Within r²SCAN+rVV10, the reaction AsCl3(g) → AsCl2* + Cl* (dissociative adsorption) at the two atoms of one dimer (bare Si and bare Si) on otherwise H-covered Si(001)-2×1 (2.36 nm² cell) (remark: not checked against measurements) is found to have an energy of adsorption before reaction, with negative values for bound states of -0.52 eV and an E_rxn (product vs. separated reactants) of -3.09 eV.
Within r²SCAN+rVV10, the reaction O-Hf(C5H5)(NMe2)2* + O3 → O-Hf(NMe2)2(C5H5O3)* (oxidant's insertion; following O-H* + HfCp(NMe2)3 → O-Hf(C5H5)(NMe2)2* + HNMe2; the grafted Hf is bonded to two O of the surface) on hydroxylated monoclinic HfO2(-111) with 2.3×10¹⁴ cm⁻² terminal and 2.3×10¹⁴ cm⁻² bridging OH groups (1.31 nm² cell) (remark: not checked against measurements) is found to have an energy of adsorption before reaction, with negative values for bound states of -0.30 eV and an E_rxn (product vs. separated reactants) of -1.19 eV.
Within rev-vdW-DF2//r²SCAN+rVV10, the reaction Si3H8(g) + H* → SiH3* + Si2H6(g) (exchange with a surface group; the molecule's Si atom gives one of its own H atoms to the leaving group, and takes the surface's) at a surface Ge atom next to Si on Si(001)-(2×1):H (2.36 nm² cell) (remark: not checked against measurements) is found to have an energy of adsorption before reaction, with negative values for bound states of -0.44 eV, an energy of reaction between isolated reactants and isolated products of -0.38 eV, a ΔE_rxn from the separated reactants to the adsorbed products, prior to desorption of -0.70 eV and a desorption energy of the gas-phase product of 0.32 eV.
The ligand transfer F* + SiCl2(CH3)2 → Cl* + SiFCl(CH3)2, which hands Cl to a top Si atom (originally bonded to 3 O and 1 F) on SiO2(101) (α-cristobalite) with 4.9 F nm⁻² (1.63 nm² cell) was studied in r²SCAN+rVV10 (remark: not checked against measurements), where its energy of adsorption before the reaction step (negative if bound) equals -0.41 eV, its E_rxn, isolated reactants to isolated products equals 0.07 eV, its ΔE_rxn (separated reactants → adsorbed products, before desorption) equals -0.26 eV and its desorption energy of the volatile product equals 0.33 eV.